{"compound": "freestanding ZrO2 membrane with (100) faces and 8 cation layers, derived from the tetragonal P42/nmc polymorph", "system": "reference cell for hkl: 3.6 × 3.6 × 5.2 Å, adsorbate loading per face: 3 NH3 per 37 Å²", "method": "one-shot HSE06 on r²SCAN+rVV10 orbitals and geometries", "remark": "not checked against measurements; some molecules are loosely bound and turn easily; sensitive to the arrangement of H; the k-mesh can miss a band edge", "bulk-referenced electron affinity (average of the two surfaces) [eV]": 0.51}
{"compound": "a free-standing (001) film of 6 cation layers cut from monoclinic (P21/c) HfO2", "system": "with 3 H2O taken up on each face per 26 Å² cell", "method": "r²SCAN+rVV10", "remark": "not checked against measurements; some molecules are loosely bound and turn easily; sensitive to the arrangement of H; the k-mesh can miss a band edge", "bulk-referenced electron affinity (average of the two surfaces) [eV]": 2.46}
{"compound": "a free-standing (011) film of 5 cation layers cut from non-polar orthorhombic (Pbcn) Hf0.5Zr0.5O2", "system": "indexed on a 4.9 × 5.7 × 5.2 Å cell, Hf and Zr in alternate planes, bare", "method": "one-shot HSE06 on r²SCAN+rVV10 orbitals and geometries", "remark": "not checked against measurements; it may have no barrier to the lower form; only metastable; the k-mesh can miss a band edge", "electron affinity (E_vac − bulk EC), higher-E_vac face [eV]": 1.29, "E_vac − E_CBM(bulk) at the face with the lower vacuum level [eV]": 1.00}
{"compound": "isolated slab of 6 cation layers cleaved from bulk rutile TiO2 (P42/mnm) along the (101) plane", "system": "(2×1) surface cell of 50 Å², 5 H2O adsorbed per side", "method": "r²SCAN+rVV10", "remark": "not checked against measurements; some molecules are loosely bound and turn easily; sensitive to the arrangement of H; the k-mesh can miss a band edge", "electron affinity (E_vac − bulk EC), higher-E_vac face [eV]": 3.93, "E_vac − E_CBM(bulk) at the face with the lower vacuum level [eV]": 3.66}